single Li atom on suspended single-layer 1H-MoS2 with one V_S in the top face, where it lands from below by r2SCAN+rVV10 => Bader charge of Li 0.91 e, Hirshfeld moment of Li 0.00 μB, net spin moment 1 μB, shortest Li-S distance 2.37 Å, shortest Li-Mo distance 2.99 Å
orthorhombic TiSi2 [Fddd], Li_Ti center by DFT (r2SCAN) => Bader charge of Li 0.85 e, magnetic moment of Li 0.0 μB, relaxation volume 1.3 Å³, shortest Li-Si distance 2.55 Å, shortest Li-Ti distance 3.21 Å
cubic CoSi2 [Fm-3m], Li_i center by DFT (r2SCAN) => Bader charge of Li 0.83 e, magnetic moment of Li 0.0 μB, relaxation volume 4.7 Å³, shortest Li-Si distance 2.39 Å, shortest Li-Co distance 2.63 Å
hexagonal SiC [P6_3mc], interstitial Li at the (3,1) single Shockley stacking fault on the (0001) plane, 4H polytype, Zhdanov numbers counted towards the Si face, charge +1 by r2SCAN (VASP) => Bader charge of Li (on the lowest site in or beside the fault) 0.8 e, shortest Li-C distance (on the lowest site in or beside the fault) 1.889 Å, Bader charge of Li (far from the fault) 0.8 e, shortest Li-C distance (far from the fault) 1.889 Å
cubic TaC [Fm-3m], Li hopping between interstitial positions by DFT (r2SCAN) => Bader charge of Li (at the transition state) 0.76 e, magnetic moment of Li (at the transition state) 0.0 μB, relaxation volume (at the transition state) 10.9 Å³, shortest Li-C distance (at the transition state) 1.74 Å, shortest Li-Ta distance (at the transition state) 2.02 Å
tetragonal CuAl2 [I4/mcm], Li_Al center by DFT (r2SCAN) => Bader charge of Li 0.85 e, magnetic moment of Li 0.0 μB, relaxation volume 0.3 Å³, shortest Li-Cu distance 2.61 Å, shortest Li-Al distance 2.83 Å
tetragonal TiTaN2 [I4_1/amd], Li_Ta center, an ordered alloy by DFT (r2SCAN) => Bader charge of Li 0.89 e, magnetic moment of Li 0.0 μB, relaxation volume -2.3 Å³, shortest Li-N distance 2.15 Å
Li_Ru substitutional defect in amorphous Ru50Ta50, mean over sites by DFT (r2SCAN) (remark: a learned potential made the glass) => Bader charge of Li 0.81 e, Bader volume of Li 2.8 Å³, magnetic moment of Li 0.0 μB, distance from Li to its nearest atom 2.43 Å
interstitially incorporated Li in amorphous Ga2O3, charge +1, mean over cells' lowest sites by DFT (r2SCAN) (remark: a learned potential made the glass) => Bader charge of Li 0.90 e, net spin moment 0 μB
Li on Ta's site in amorphous Ta50Si20N30, mean over sites by DFT (r2SCAN) (remark: a learned potential made the glass) => Bader charge of Li 0.86 e, Bader volume of Li 3.2 Å³, magnetic moment of Li 0.0 μB, distance from Li to its nearest atom 2.07 Å
cubic ZrN [Fm-3m], Li hopping between interstitial positions by DFT (r2SCAN) => Bader charge of Li (in the lowest state) 0.79 e, magnetic moment of Li (in the lowest state) 0.0 μB, relaxation volume (in the lowest state) 7.5 Å³, shortest Li-N distance (in the lowest state) 1.92 Å, shortest Li-Zr distance (in the lowest state) 2.23 Å
TiN [Fm-3m], Li migration by the interstitial mechanism by DFT (r2SCAN) => Bader charge of Li (in the lowest state) 0.79 e, magnetic moment of Li (in the lowest state) 0.0 μB, relaxation volume (in the lowest state) 8.1 Å³, shortest Li-N distance (in the lowest state) 1.82 Å, shortest Li-Ti distance (in the lowest state) 2.09 Å